crystal; space group; case; functional; softest optical mode frequency at q = 0 (negative if unstable) [1/cm]
In2SbAs; P-4m2; +1.5% uniaxial strain along [001]; PBE; 35.47
LaB6; Pm-3m, no. 221; -; PBEsol+SOC; 186.3
ordered Ba0.5Sr0.5Al4; Cmmm, no. 65; -0.8% uniaxial deformation along [100]; PBE; 69.55
GaBP2; P-6m2; -; rVV10; -209.2